Simulation summary

Calculations on orthorhombic ZrTiCr2Fe2 (space group Amm2) (under biaxial strain of -2% in the (010) plane) with PET-OMat-S (machine-learned potential) yield a ΔE vs. the undeformed cell of 8.163 meV/atom and a mean in-plane stress σ∥ (positive = tensile) of -5.053 GPa.

Calculations on trigonal CsAu3Se2 (space group P-3m1) with vdW-DF-cx (remark: doubtful: it relaxed to a cell whose proportions differ from the given one's by over 8%) yield an E_f of -0.36 eV/atom.

Calculations on hexagonal SnCdTe2 (space group P-6m2) with rev-vdW-DF2 (remark: doubtful: it includes the strain energy of another functional's geometry) yield an E_f of -0.17 eV/atom.

With DFT-PBE, we obtain for AuCuSn2 (space group Pnnm) (+1% uniaxial strain along [001]) an electronic density of states near the Fermi level (within about 0.2 eV) of 0.335 states/eV per atom, a ΔE vs. the undeformed cell of 0.330 meV/atom and a uniaxial stress σ (positive in tension) of 0.620 GPa.

With DFT-PBE, we obtain for orthorhombic CaMgF4 (space group Pmn21) (at the lattice parameters of SrMgF4) a mean nearest-neighbour (NN) spacing of 2.114 angstrom and an average distance from the Ca site to its 9 nearest neighbors of 2.482 angstrom.

Calculations on rhombohedral TiNbN2 (space group R-3m) with PW91 yield an electronic density of states near the Fermi level (within about 0.2 eV) of 0.433 states/eV per atom and a Fermi velocity averaged over the Fermi surface of 7.054 10⁵ m/s.

Calculations on CrPd3Co2O6 (space group C2/m) with DFT-PBEsol yield an electronic density of states near the Fermi level (within about 0.4 eV) of 0.373 states/eV per atom, a spin polarization P close to the Fermi level of 17.51 % and a max. atomic spin moment ms of 2.160 μB.

Calculations on orthorhombic Ca2SeSO6 (space group Pmn21) (under biaxial strain of +2.4% in the (001) plane) with HSE06@PBE yield a calculated band gap of 5.79 eV.

Calculations on trigonal MgCdZn2S4 (space group P3m1) (under biaxial strain of +0.75% in the (0001) plane) with DFT-r2SCAN yield a strain component in the direction normal to (0001) of -0.543 %.

With DFT-r2SCAN, we obtain for rock salt LaSb (space group Fm-3m) (under biaxial strain of +1.5% in the (001) plane) (remark: without LO-TO splitting) a highest-frequency Γ mode without LO–TO splitting of 123 1/cm.

Calculations on Sc5GaN6 (space group P4/mmm) (on the lattice of Sc5InN6) with PET-OMat-S+D3(BJ) (machine-learned potential) yield a lowest optical-branch frequency at the BZ center (negative for an imaginary mode) of -88.46 1/cm.

Calculations on rhombohedral MgZnO2 (space group R-3m) ((0001) biaxial strain, ε∥ = +2%, ε⊥ = 0) with WC yield a CBM effective mass of 0.24 m0.

Calculations on LaLuO3 (space group P3m1) (+1.5% uniaxial strain along [11-20]) with HSE06@PBE (remark: doubtful: the k-points may have missed a band edge, or a crossing of bands) yield a calculated band gap of 5.99 eV. In experiments on unstrained LaLuO3 (perovskite, Pnma), the optical gap is 5.6 eV.

With DFT-HSE06, we obtain for TaNbN2 (space group Pc) a calculated band gap of 1.03 eV.

Calculations on orthorhombic ZrSiGe2S8 (space group Immm) with MACE-MPA-0 (machine-learned potential) (remark: without LO-TO splitting) yield a highest-frequency Γ mode without LO–TO splitting of 370 1/cm.

With DFT-PBEsol, we obtain for GaAlPSb (space group Pmm2) (remark: without LO-TO splitting) a highest-frequency Γ mode without LO–TO splitting of 396 1/cm.

Calculations on tetragonal Ga2NP (space group P-4m2) with DFT-PBE (remark: doubtful) yield a hole conductivity effective mass (directional harmonic mean) of 0.168 m0.

Calculations on hexagonal Y2ScAlO6 (space group P-6m2) with AM05 yield a calculated band gap of 3.17 eV.

With DFT-PBE, we obtain for orthorhombic Sc2InGaN4 (space group Pmm2) ((001) biaxial strain, ε∥ = +1%, ε⊥ = 0) a mean nearest-neighbour (NN) spacing of 2.221 angstrom, a shortest bond length from Ga to its first coordination sphere of 2.190 angstrom and a longest Ga–neighbour distance in the first coordination sphere of 2.300 angstrom.

Calculations on monoclinic Hg4S3Se (space group C2/m) with SevenNet-l3i5 (machine-learned potential) (remark: without LO-TO splitting) yield a highest-frequency Γ mode without LO–TO splitting of 214 1/cm.

With DFT-r2SCAN, we obtain for orthorhombic Pb3SnTi2O9 (space group Cmmm) (remark: doubtful: it includes the strain energy of another functional's geometry) an E_f of -2.27 eV/atom.

Calculations on hexagonal ReBC (space group P63mc) with DFT-PBEsol (remark: doubtful: it includes the strain energy of another functional's geometry) yield an E_f of 0.15 eV/atom.

Calculations on cubic K2TaNbO6 (space group Fm-3m) (pressurized to 5 GPa) with DFT-PBEsol yield an average ε∞ of 5.811, a mean long-wavelength refractive index of 2.411 and a refractive index difference ne − no of 0.000. Experimentally, KTa0.5Nb0.5O3 (alloy) has a refractive index of 2.275 (film, at 488 nm).

With DFT-HSE06, we obtain for monoclinic ThCN (space group C2/m) ((100) biaxial strain, ε∥ = +2%, ε⊥ = 0) a calculated direct band gap of 3.151 eV.